Calculated properties

| formula | space group | system | theory | remark | result |
|---|---|---|---|---|---|
| dissociative attachment of an electron to an isolated HfF4(thf) molecule to give HfF3(thf) and an atomic fluorine anion | - | thf: tetrahydrofuran | B2GP-PLYP-D3(BJ)//ωB97X-D3(BJ) | not checked against measurements | 0 K thermochemical limit for the reaction 3.67 eV |
| a-ZrO<sub>2</sub> | - | reaction Zr-O + NH3 → Zr-NH2 + H-O of one molecule with one Zr-O bond, pre-reaction complex at one 2.03 Å bond chosen for its low TS energy, attacked Zr coordinated by 7 O, leaving O by 3 Zr at 106° and 110° to that bond | r2SCAN+rVV10 | a learned potential made the glass; other bonds change too | QTAIM charge of the attacked Zr center 2.64 e; leaving O Bader charge -1.29 e; Bader charge of the nitrogen from the molecule -1.40 e; atoms-in-molecules (AIM) net charge of the transferred hydrogen 0.47 e |
| β-ZrF<sub>4</sub>(100) with one additional formula unit of ZrF<sub>4</sub> | - | ligand transfer F* + TiCl4 → Cl* + TiFCl3, which hands Cl to the added Zr atom (originally bonded to 6 F), in-plane supercell area: 1.54 nm2 | RPBE//r2SCAN+rVV10 | not checked against measurements | ΔE<sub>ads</sub> before reaction (negative if bound) 1.02 eV; reaction energy from the separated reactants to the separated products 0.13 eV; reaction energy before product desorption, relative to the separated reactants 0.47 eV; reaction energy of the product desorption step -0.34 eV |
| the reaction CHNH* → CNH* + H* on Si-terminated NiSi2(111) | - | - | harmonic transition-state theory on RPBE//rev-vdW-DF2 | - | log₁₀ of the forward rate constant k<sub>f</sub> (s⁻¹) at 200 °C 2.7; log₁₀ of the forward rate constant k<sub>f</sub> (s⁻¹) at 300 °C 4.5; log₁₀ of the forward rate constant k<sub>f</sub> (s⁻¹) at 400 °C 5.8; log₁₀(k_−1/s⁻¹), reverse step, per site with θ = 1 for each reacting adsorbate, T = 300 °C 8.6 |
| titanium-doped R3m InGaZnO<sub>4</sub> with a dopant concentration of 1.4×10²¹ cm⁻³ (11.1% of the zinc sites) | - | gallium and zinc occupying different crystal layers, neutral dopant superlattice, r2SCAN cell parameters of the undoped host, SOC excluded | r2SCAN | the same calculation in HSE06 missed its lab check; dopant states pin the Fermi level, so the carrier count is an estimate | electron optical mass 0.550 m_e; bare free-carrier plasmon energy 2.01 eV |
| wurtzite GaN with Li on 8.33% of the cation sites and Ta on 8.33% of the cation sites | - | stress-free, one quasi-random Ga40Li4Ta4N48 cell | r2SCAN | not checked against measurements | static relative permittivity ε<sub>r</sub> normal to c at constant strain 10.79; static dielectric tensor component ε<sub>33</sub> at fixed strain 15.10 |
| W(110) (clean surface) | - | reaction [C4H4S]* + Mo(CO)6 → [C4H4S]Mo(CO)5* + CO at a full inhibitor layer of thiophene (bound by thiophene → C4H4S*; 2.7 per nm²), in-plane cell area 1.48 nm², pressure of the gas 10 Pa | transition-state theory on r2SCAN+rVV10 | not checked against measurements; other bonds change too; with estimated vibrations | Arrhenius-form activation energy for release of the gaseous product from the surface at 250 °C 2.82 eV; lg(A/s⁻¹), desorption of the gaseous product, T = 250 °C 18.0; log10 of the first-order rate constant for desorption of the gaseous product in s⁻¹ at 250 °C -9.2 |
| SiCl<sub>2</sub>F<sub>2</sub> on the silicon-terminated IrSi(011) surface, Miller index referred to axes b < a < c | - | - | r2SCAN+rVV10//rev-vdW-DF2 | the same calculation in rev-vdW-DF2 missed its lab check | adsorption energy, with more negative values meaning stronger binding -0.46 eV; E<sub>f</sub> (vs. HF(g), SiH<sub>4</sub>(g), HCl(g), H<sub>2</sub>(g)) -4.88 eV |
| a 4-layer stack of MoS2 in AbA BcB CbC BcB stacking | - | sites lettered from the bottom, anions in capitals | r2SCAN+rVV10 | not checked against measurements | difference in mean electrostatic potential at the atomic sites (layer 2 minus layer 1, counted from the bottom) -47.5 mV; Δn<sub>e</sub> transferred upwards from layer 1 to layer 2 1.70 ×10¹² cm⁻²; difference in mean electrostatic potential at the atomic sites (layer 3 minus layer 2, counted from the bottom) -1.2 mV; Δn<sub>e</sub> transferred upwards from layer 2 to layer 3 -0.02 ×10¹² cm⁻²; difference in mean electrostatic potential at the atomic sites (layer 4 minus layer 3, counted from the bottom) -7.3 mV; Δn<sub>e</sub> transferred upwards from layer 3 to layer 4 0.07 ×10¹² cm⁻² |
| gaseous BrF5 | - | name: bromine pentafluoride | binary-encounter-Bethe (BEB) theory on Hartree-Fock orbitals with an ωB97M-V threshold | not checked against measurements | maximum total electron ionization cross section σ<sub>max</sub> 7.46 Å²; electron impact energy at maximum σ<sub>ion</sub> 124 eV |
| ligand substitution reaction [Fe(C<sub>3</sub>H<sub>4</sub>N<sub>2</sub>)(H<sub>2</sub>O)<sub>5</sub>]³⁺ + C<sub>3</sub>H<sub>4</sub>N<sub>2</sub> → [Fe(C<sub>3</sub>H<sub>4</sub>N<sub>2</sub>)<sub>2</sub>(H<sub>2</sub>O)<sub>4</sub>]³⁺ + H<sub>2</sub>O in water | - | ligand, in any protonation state: imidazole | PBE0-D3(BJ)/SMD//B3LYP-D4 with no outer waters | the same calculation in ωB97M-V/SMD missed its lab check; the method's mean absolute error on like measurements is 8.8 log units | log10 of the complex formation constant at 25 °C 6.6 |
| gaseous AlPhCl⁺ | - | singlet, cation of: chloro(phenyl)aluminium | ωB97X-D3(BJ) | - | zero-point vibrational energy (ZPVE) 2.544 eV |
| GaP | No. 216 | Sc substituting for Ga at the (110) antiphase boundary, after lateral translation from the ideal structure, q = 0, ΔE = E(defect at fault) − E(defect in bulk) | r2SCAN (VASP) | not checked against measurements; the reference site may not be converged | relative energy of the site adjacent to 3 P and 1 Ga atoms at a distance of 0.9 Å from the middle of the fault 0.789 eV; E<sub>seg</sub> (2.9 Å from the fault midplane, coordinated by 4 P) -0.173 eV; E<sub>seg</sub> (4.9 Å from the fault midplane, coordinated by 4 P) -0.002 eV; E<sub>seg</sub> (6.8 Å from the fault midplane, coordinated by 4 P) -0.071 eV |
| gaseous Si(nBu)Cl2 | - | name: butyldichlorosilicon | B2GP-PLYP-D3(BJ)//ωB97X-D3(BJ) | not checked against measurements | vertical ionisation energy (VIE) 8.10 eV; adiabatic ionization energy 6.75 eV; vertical electron affinity (VEA) 1.21 eV; vertical detachment energy of the anion 2.88 eV |
| amorphous In-Ga-Zn oxide (In:Ga:Zn = 2:3:1) | - | In atom (neighbours O at 2.06, 2.09, 2.17, 2.21, 2.22 and 2.31 Å; nearest metal Ga at 3.26 Å), defect-free, quenched sample 2 | LAK ΔSCF on r2SCAN geometries | not checked against measurements; a learned potential made the glass | In 3d BE shift vs. mean In BE of the defect-free film -0.65 eV |
| Si(001)–SiO<sub>2</sub> interface subjected to a biaxial compression of 1.5% | - | O atom (bonded to 2 Si at 1.61 Å with an angle of 142°; 5.8 Å into the amorphous SiO2 from the interface) in a stack | r2SCAN ΔSCF on HSE06 geometries | atoms' shifts narrowly missed their lab check; one small model of the interface | O 1s core-level shift with respect to the mean binding energy in the a-SiO<sub>2</sub> interior -0.04 eV |